{"formula": "Ca3Mn2WO9", "sg": "P2_1/c", "xc": "r2SCAN+U", "remark": "the magnetic order is undecided", "maximum local moment m_max [μB]": 3.42, "magnetisation μ0M [T]": 0.54, "energy advantage of parallel spin alignment over the best alternative arrangement [meV per magnetic atom]": 2}
{"formula": "Cs2AgBiBr6", "sg": "Fm-3m", "xc": "r2SCAN+rVV10", "magnetic moment per atom [μB/atom]": 0.0}
{"formula": "Th2AsTe", "sg": "R-3m", "xc": "isotropic Eliashberg theory in PBEsol", "isotropic Migdal–Eliashberg critical temperature [K]": 0.0}
{"formula": "NiSi3P4", "sg": "I-42m", "xc": "r2SCAN+rVV10", "ΔHf [eV/atom]": -0.3}
{"formula": "Hf(CN2)2", "sg": "Pbcn", "xc": "HSE06", "calculated min. direct gap [eV]": 3.85}
{"formula": "chalcopyrite AgGaTe2", "case": "temperature: 300", "lab value": "thermal conductivity 1 W/(m K) (chalcopyrite, 300 K)", "xc": "HSE06", "HSE06 lattice thermal conductivity κ_lat in the c direction at 300 K from the phonon Boltzmann equation [W/m·K]": 2.07}
{"formula": "Cu4MnTe4", "sg": "C2/m", "xc": "r2SCAN", "rigidity modulus [GPa]": 18, "Young's modulus [GPa]": 49}
{"formula": "RbYAs4O12", "sg": "C2/c", "xc": "r2SCAN+rVV10", "ΔHf [eV/atom]": -1.8}
{"formula": "(001) Ac2MnO5 surface", "sg": "Pnma", "xc": "r2SCAN", "surface energy σ [J/m^2]": 0.8}
{"formula": "pyrite-type OsSe2", "lab value": "cohesive energy 4.42 eV per atom (heats of formation)", "xc": "r2SCAN", "density [g/cm^3]": 10.84, "decomposition energy ΔEd (compound minus competing phases) [meV atom⁻¹]": -108, "cohesive energy [eV/atom]": 4.66, "total density of states (TDOS) at EF [per eV per atom]": 0.02}
{"formula": "K2Au3", "sg": "Immm", "xc": "r2SCAN, harmonic", "upper limit of the r2SCAN phonon spectrum [1/cm]": 156, "softest cell-doubling zone-boundary phonon in r2SCAN (imaginary frequencies given as negative) [1/cm]": 20, "ratio of upper to lower edge energy of the lowest-energy phonon gap with the r2SCAN meta-GGA (taken as 1 if gapless)": 1, "one-dimensional root-mean-square displacement of gold at 0 K from r2SCAN [Å]": 0.03884, "centroid of the Au-projected phonon DOS calculated with r2SCAN [1/cm]": 73, "mean force constant of Au (r2SCAN) [N/m]": 77}
{"formula": "NbV2O7", "sg": "Pa-3", "xc": "r2SCAN, from the optical spectrum", "ωp,intra [eV]": 1.77}
{"formula": "BaZnOSe", "sg": "P6_3mc", "xc": "r2SCAN", "bulk modulus [GPa]": 56}
{"formula": "K2AuSb", "sg": "Cmcm", "xc": "perturbation theory (r2SCAN)", "ε_inf specified in the AMSET settings": 6.9}
{"formula": "Si2(CN2)N2", "sg": "Aea2", "case": "(100) surface", "xc": "r2SCAN+rVV10", "surface energy σ [J/m^2]": 1.5}
{"formula": "MgO", "sg": "F-43m", "case": "(110) surface", "lab value": "MgO (Fm-3m): mean surface energy 1 J/m² (298 K, in vacuum)", "xc": "r2SCAN", "surface energy σ [J/m^2]": 1.5}
{"formula": "CaNiF6", "sg": "R-3", "xc": "QSGW", "QSGW direct band gap [eV]": 7.65}
{"formula": "Cu2MgSiSe4", "sg": "Pmn21", "xc": "fully quasi-harmonic phonons in HSE06 (with r2SCAN's k-mesh correction)", "full-QHA orientation-averaged linear expansion coefficient αL at 300 K with the HSE06 hybrid functional [10⁻⁶/K]": 11.1}
{"formula": "zincblende ZnSe", "xc": "DD-r2SCANH with spin-orbit coupling", "lowest direct band-to-band transition energy minus band gap in DD-r2SCANH [eV]": 0.00}
{"formula": "YCo6P4", "sg": "P-6m2", "xc": "r2SCAN", "calculated electronic band gap [eV]": 0.0}
{"formula": "CuCdAlTe3", "sg": "C2221", "case": "temperature: 300", "xc": "Boltzmann equation in r2SCAN", "average κL at 300 K (BTE, r2SCAN) [W/m·K]": 4.36, "lattice thermal conductivity along the least conductive direction at 300 K (BTE, r2SCAN) [W/m·K]": 3.34, "κL,max/κL,min at 300 K (r2SCAN, BTE)": 1.48, "average frequency-normalised phonon broadening at 300 K at the r2SCAN level [%]": 1.4}
{"formula": "CaGdHg2", "sg": "Fm-3m", "xc": "r2SCAN", "ΔHf [eV/atom]": -0.6}
{"formula": "(123) Pt6AuZn5 surface", "sg": "Immm", "xc": "r2SCAN", "surface energy σ [J/m^2]": 1.4}
{"formula": "Ba6Pd2Ag", "sg": "P-31m", "xc": "r2SCAN", "density [g/cm^3]": 4.48, "decomposition energy ΔEd (compound minus competing phases) [meV atom⁻¹]": 18, "cohesive energy [eV/atom]": 2.93, "total density of states (TDOS) at EF [per eV per atom]": 0.57}